Crystal & Case & Theory & Remark & Result \\
\hline
interstitial O near the orthorhombic Hf0.5Zr0.5O2(100)/amorphous Al2O3 interface & 0.6 Å into the orthorhombic Hf0.5Zr0.5O2 from interface 1, bonded to 1 Al + 1 Hf + 1 O + 1 Zr at charge +2, bonded to 1 Al + 1 Hf + 1 Zr at charge -2 & HISS & one site in one model; a metastable level in HSE06; the defect moves or rebonds away from this site; the same calculation in HSE06 missed its lab check & ε(+2/+1) − E_VBM (orthorhombic Hf0.5Zr0.5O2) 2.10 eV; ε(0/-1) − E_VBM (orthorhombic Hf0.5Zr0.5O2) 3.54 eV; ε(-1/-2) − E_VBM (orthorhombic Hf0.5Zr0.5O2) 2.67 eV \\
Hf_Si near the o-phase Hf0.5Zr0.5O2(100)/amorphous SiO2 heterointerface & at a depth of 1.0 Å in amorphous SiO2 from interface 2, 5-fold coordinated by O & r2SCAN & one site in one model; a metastable level in HSE06; the same calculation in HSE06 missed its lab check & ε(+1/0) − E_VBM (orthorhombic Hf0.5Zr0.5O2) 0.57 eV \\